## Pt₂AuSn₄, (0001) thin film, around 9 Å in thickness, indices relative to the ordered structure's axes, outermost Sn exchanged for Ge
MVS results
theoretical band-gap energy: 0.00 eV

## Nb6Mo in C2/m, (100) surface, 10.2 Å film
DFT-LDA results
theoretical band-gap energy: 0.00 eV

## InSn2 in I4/mmm, (001) surface, 22.1 Å film
HSE06 hybrid DFT results
theoretical band-gap energy: 0.00 eV

## In2SSeTe in Cm, sheet, 1 layer
HSE06+D3(BJ) results
remark: doubtful
theoretical band-gap energy: 0.36 eV

## CdSe in Pmmn, (100) surface, 4.3 Å film
HSE06 hybrid DFT results
theoretical band-gap energy: 2.80 eV
measured: bulk CdSe (α, P63mc): band gap = 1.74 eV (298 K)

## LaYNi₂O₅ in Pm
r²SCAN0 results
theoretical band-gap energy: 4.65 eV

## K₃RbAl₄As₄O₂ in P1
HSE06 hybrid DFT results
theoretical band-gap energy: 2.68 eV

## (001)-oriented Tl₂HgBr₄ surface in C2/m, 7.7 Å slab
HSE06 hybrid DFT results
theoretical band-gap energy: 3.49 eV

## ZrSb in Cmcm, (010) surface, 10.4 Å film
HISS results
theoretical band-gap energy: 0.00 eV

## FeCuO in P4/nmm
GGA-PBEsol results
remark: not the ground state
theoretical band-gap energy: 0.00 eV

## NaRhF6 in Fm-3m, (001) surface, 4.2 Å film
r2SCAN meta-GGA results
theoretical band-gap energy: 0.40 eV

## Cu2InSe2S in Cc, (010) surface, 17.6 Å film
HSE12s results
theoretical band-gap energy: 0.00 eV

## SrMgGe3 in Cmcm, (001) surface, 4.0 Å film
HSEsol results
theoretical band-gap energy: 0.00 eV

## (010)-oriented Ta₄Pd surface in Fmmm, 4.5 Å slab
r²SCAN+SOC results
theoretical band-gap energy: 0.00 eV

## indium tribromide (InBr₃) in C2/m, free-standing 2D crystal, 3-layer-thick film
HSE06+D3 results
theoretical band-gap energy: 3.99 eV

## (110)-oriented TaPd surface in P4/mmm, 3.9 Å slab
HSE06 hybrid DFT results
theoretical band-gap energy: 0.00 eV

## (110)-oriented MgYPd₂ surface in P4/mmm, 4.8 Å slab
HSE06 hybrid DFT results
theoretical band-gap energy: 0.00 eV

## (112̄0)-oriented Nb₂CSi surface in P6₃/mmc, 8.0 Å slab
HSE06 hybrid DFT results
theoretical band-gap energy: 0.00 eV

## In₂Al₅GaP₆Sb₂ in Pm
HSE06 hybrid DFT results
theoretical band-gap energy: 1.02 eV

## TiNiZnIn in F4̄3m
HSE06 hybrid DFT results
theoretical band-gap energy: 0.00 eV

## LiScAuAl in F-43m, (110) surface, 4.5 Å film
HSE06 hybrid DFT results
remark: doubtful: the gap is so narrow that the bands may be crossed or inverted
theoretical band-gap energy: 0.14 eV

## TaRh2Al in I4/mmm, (100) surface, 6.1 Å film
HSE06 hybrid DFT results
theoretical band-gap energy: 0.00 eV

## Mn₂Fe₃Pd₃Ni₂ in P4mm
HSE06 hybrid DFT results
remark: not the ground state
theoretical band-gap energy: 0.00 eV

## (101)-oriented Hf₂Nb₂Zn surface in I4/mmm, 9.8 Å slab
GGA-PBEsol results
theoretical band-gap energy: 0.00 eV

## K₄Si₂AsP₃ in Cm
DD-RSH-CAM results
theoretical band-gap energy: 2.23 eV

## HfPtPdCu in I-4m2, (100) surface, 4.0 Å film
SOGGA results
theoretical band-gap energy: 0.00 eV

## half-Heusler TaCoSn in F4̄3m
HSE06 hybrid DFT results
theoretical band-gap energy: 1.53 eV

## FrAg3S2 in P-3m1
HLE17 results
theoretical band-gap energy: 3.05 eV

## (110)-oriented ZnGaBi surface in F4̄3m, 18.6 Å slab
HSE06 hybrid DFT results
theoretical band-gap energy: 0.00 eV

## HfZr2PtAuNiAl3 in Imm2
GGA-PBEsol results
theoretical band-gap energy: 0.00 eV

## (010)-oriented Ca₂AuGa surface in Amm2, 8.2 Å slab
HSE06 hybrid DFT results
theoretical band-gap energy: 0.00 eV

## (010)-oriented K₂HSBr surface in P2₁/m, 7.2 Å slab
HSE12s results
theoretical band-gap energy: 3.94 eV